{"formula": "Tl2TaSBr5", "sg": "I4mm", "xc": "PET-OMAD-S (machine-learned potential)", "remark": "without LO-TO splitting", "highest Γ-point phonon frequency [cm-1]": 455}
{"formula": "TiVCr2N4", "sg": "Pmm2", "case": "at a pressure of 4.5 GPa", "xc": "DFT-r2SCAN", "cell volume per atom [Å³/atom]": 9.0}
{"formula": "C9H6AuClN3PS3", "sg": "P-1", "case": "at 4 GPa", "xc": "r²SCAN+D4", "computed Eg^dir [eV]": 2.892}
{"formula": "W3S2Se4", "sg": "P3m1", "xc": "r²SCAN+rVV10", "cell volume per atom [Å³/atom]": 20.4}
{"formula": "PbSrPBr", "sg": "R3m", "xc": "SCAN", "optical transition energy (median) [eV]": 4.423}
{"formula": "HfTiVSe6", "sg": "Cm", "case": "uniaxial [010] strain of +3%", "xc": "PBEsol+DMFT", "highest long-lived on-site d-electron moment in the paramagnetic (PM) phase [Bohr magnetons]": 1.309, "largest instantaneous d-shell magnetic moment [Bohr magnetons]": 2.081, "quasiparticle mass enhancement factor m*/mb": 2.066}
{"formula": "Ti2SnN", "sg": "P63/mmc", "case": "+1% biaxial strain in the (0001) plane", "xc": "N12", "electronic density of states near the Fermi level (within about 0.2 eV) [states/eV per atom]": 0.712, "E(ε) − E(0) [meV atom⁻¹]": 2.139, "mean in-plane stress σ∥ (positive = tensile) [GPa]": 2.864}
{"formula": "CoRuAl", "sg": "P3m1", "xc": "DFT (LDA)", "total magnetic moment per atom [Bohr magnetons per atom]": 0.45}